transition-state theory on r2SCAN+rVV10 run on α-cristobalite SiO₂(101) surface with a single-silanol density of 4.9 nm⁻², reaction O-H* + SiH2(NHtBu)2 → O-SiH2(NHtBu)* + tBuNH2 (first ligand exchange), lateral cell area of 1.63 nm² (remark: this method missed its lab check on barriers) finished: common logarithm of the rate constant in s⁻¹ for the adsorbed reactant to cross the barrier at 100 °C = 7.0, common logarithm of the rate constant in s⁻¹ for the adsorbed reactant to cross the barrier at 200 °C = 8.2, common logarithm of the rate constant in s⁻¹ for the adsorbed reactant to cross the barrier at 300 °C = 8.9, common logarithm of the rate constant in s⁻¹ for the adsorbed reactant to cross the barrier at 400 °C = 9.4
LAK on r2SCAN geometries run on In-Ga-Zn oxide (amorphous, 2:1:2 metal atomic ratio), O atom (bonded to 1 In, 1 Ga and 2 Zn; 3.39 Å from the defect) at an O vacancy holding one H (charge +1; as H on metal; the missing O was bonded to 2 In and 2 Zn; nearest metals Zn at 1.8 Å, Zn at 1.9 Å, In at 2.2 Å, In at 2.6 Å and Ga at 3.4 Å) (remark: such values missed their lab check; a learned potential made the glass) finished: oxygen-17 quadrupolar coupling C_Q = 1.33 MHz
B3LYP-D4/C-PCM run on F⁻-induced Si-O bond rupture with NH₄⁺ present in the Si(OH)₃-OSiH₃ cluster model of SiO₂ in aqueous media, explicit solvation by 3 extra waters, 1 molar etchant in preassociated form, associative channel (remark: this method missed its lab check) finished: Gibbs free energy increase at 25 °C between the two points that define the ωB97M-V barrier = 71.4 kJ/mol
r2SCAN meta-GGA run on monoclinic HfO₂, W–Si defect pair (W_Hf–Si_Hf), C1-symmetric defect with net charge +2 finished: mean Si–O distance (defect Si to 3 O neighbours) = 1.661 Å, net integrated spin magnetization = 0 μ_B
r2SCAN meta-GGA run on amorphous InGaZnO4, O atom (bonded to 2 In and 2 Zn; 3.44 Å from the defect) at interstitial H (charge -1; as H on metal; nearest metals Zn at 1.6 Å, In at 2.0 Å, Zn at 2.5 Å, Zn at 2.5 Å and Ga at 3.0 Å) (remark: such values missed their lab check; a learned potential made the glass; usually not the lowest form at this charge) finished: oxygen-17 quadrupolar coupling C_Q = 2.14 MHz, electric-field-gradient (EFG) asymmetry η = 0.85
r2SCAN+rVV10 with HSE06 band edges run on In3AlAs4 (P-43m), Ru on Al's site, an ordered alloy, in the growth that favours it most, with chemical potentials relative to the elements of -0.63 eV for Ru and -0.83 eV for Al (remark: not checked against measurements) finished: formation energy (E_F = E_g/2) = 2.32 eV
rev-vdW-DF2 run on 5-layer WSe₂ slab with the stacking sequence AbA-BaB-AcA-CbC-BcB, atomic planes listed from the bottom, A/B/C for anions and a/b/c for cations (remark: not checked against measurements) finished: vacuum-aligned VBM (upper-side vacuum) = -5.126 eV, CBM energy referenced to the top-surface vacuum level = -4.106 eV
ωB97X-D3(BJ) run on gaseous AlH(NEtMe), name: (ethylmethylamido)hydridoaluminium finished: charge on the Al atom from Hirshfeld population analysis (HPA) = 0.32 e, Hirshfeld net atomic charge of the lone H substituent at the central Al = -0.16 e, NMeEt ligand charge (Hirshfeld) = -0.16 e, spin population (Hirshfeld) of the aluminum atom = 0.79, spin population (Hirshfeld) of the terminal hydrogen attached to the central aluminum = 0.11, Hirshfeld spin on the ethylmethylamide ligand = 0.10
rev-vdW-DF2 run on SiH₄(a) → SiH₃(a) + H(a) on the Ru(0001) surface with a preadsorbed silicon density of 11.8 atoms/nm², lateral cell area: 1.02 nm² (remark: this method missed its lab check on clean surfaces' barriers; the surface itself rearranges; the layer rearranges into a lower form than its reference; the layer has a lower arrangement that the search missed) finished: transition-state energy relative to the separately adsorbed products = 1.73 eV
r2SCAN-D4//ωB97X-D3(BJ) run on dissociative (e,2e) reaction of gas-phase NbF₄(NCO) leading to neutral NbF₃(NCO) and the F⁺ ion (remark: not checked against measurements) finished: 0 K thermochemical limit for the reaction = 22.93 eV
DD-RSH-CAM run on GaAs, Ga-site K (K_Ga) finished: d_NN(K–As) at q = 0 = 2.85 Å, distance of the K atom from the lattice site, charge 0 = 1.34 Å, d_NN(K–As) at q = -1 = 2.78 Å, distance of the K atom from the lattice site, charge -1 = 1.22 Å, d_NN(K–As) at q = -2 = 2.80 Å, distance of the K atom from the lattice site, charge -2 = 1.12 Å
r2SCAN+rVV10 on rev-vdW-DF2 geometries run on pristine GaN(101̄0), ordered monolayer of the thiol C12H26S (R-SH → RS* + H*, R = dodecyl, H* on a surface anion), molecular coverage 2.43 nm⁻², 2 per periodic cell (remark: this kind of calculation missed its lab check; such changes were mostly too negative) finished: coating-induced work function change Δφ from the vacuum level shift under flat-band conditions = -0.30 eV
ωB97M-V with measured sublimation enthalpies and rev-vdW-DF2's formation energy of the solid run on reaction 3 Ir(CH2CHCH2)(CO)3(g) + SiH2Cl2(g) → Ir3Si(s) + 3/2 CH3CHCH2(g) + 3/2 CH2CCH2(g) + 9 CO(g) + 2 HCl(g) (remark: this method missed its lab check) finished: enthalpy of reaction at 298 K = 4.16 eV
rev-vdW-DF2//r2SCAN+rVV10 run on hydrogen-passivated (2×1) reconstruction of the silicon (001) surface, outside the reaction site, reaction SiHCl3(g) → SiCl3* + H* (dissociative adsorption) at neighbouring atoms of two dimers in one row (bare Si and bare Si), lateral cell area of 2.36 nm² (remark: not checked against measurements) finished: binding energy before reaction (negative if bound) = -0.40 eV, E(product) − E(separated reactants) = -2.65 eV
rev-vdW-DF2 run on hydrogen interstitial in the subsurface region of Ir(111), least tightly bound of 6 adsorbed H per cell (10.3 per nm²), incorporated at its most favorable site up to 2.15 Å into the slab, with the others kept on the surface (remark: this method missed its lab check on pure metals; metastable, as a structure with another adatom moved lies lower) finished: E − E(H on surface) = 1.42 eV
ωB97M-V//ωB97X-D3(BJ) run on ion-pair production in the gas phase (e + CF₃CHO → HCO⁺ + CF₃⁻ + e), parent molecule: trifluoroacetaldehyde (remark: not checked against measurements) finished: 0 K thermochemical limit for the reaction = 9.91 eV